Simulation summary

| crystal | space group | functional | result |
|---|---|---|---|
| K$_2$ZrO$_3$ | No. 62 | DFT-r2SCAN | rms displacement at 298 K (O, a) 0.110 Å; rms displacement at 298 K (O, b) 0.116 Å; rms displacement at 298 K (O, c) 0.133 Å |
| K$_2$VO$_2$(PO$_4$) | No. 14 | DFT-r2SCAN | rms displacement at 298 K (P, a) 0.117 Å; rms displacement at 298 K (P, b) 0.105 Å; rms displacement at 298 K (P, c) 0.112 Å; rms displacement at 298 K (O, a) 0.146 Å; rms displacement at 298 K (O, b) 0.154 Å; rms displacement at 298 K (O, c) 0.145 Å |
| α-Rb$_2$Te | - | r2SCAN+rVV10 | rms displacement at 298 K (Rb, a) 0.209 Å; rms displacement at 298 K (Rb, b) 0.195 Å; rms displacement at 298 K (Rb, c) 0.186 Å; rms displacement at 298 K (Te, a) 0.193 Å; rms displacement at 298 K (Te, b) 0.172 Å; rms displacement at 298 K (Te, c) 0.167 Å |
| BaLa$_2$(Te$_3$O$_8$)(TeO$_3$)$_2$ | No. 15 | DFT-r2SCAN | rms displacement at 298 K (Te, a) 0.089 Å; rms displacement at 298 K (Te, b) 0.092 Å; rms displacement at 298 K (Te, c) 0.096 Å; rms displacement at 298 K (O, a) 0.116 Å; rms displacement at 298 K (O, b) 0.137 Å; rms displacement at 298 K (O, c) 0.112 Å |